Calculations on cubic aluminum arsenide (uniaxial [001] strain of -0.8%) with GW (G0W0 from PBE) yield a calculated lowest direct band-gap energy E<sub>dir</sub> of 2.940 eV. When unstrained AlAs (F-43m) is measured, the smallest direct gap is 2.9 eV (300 K).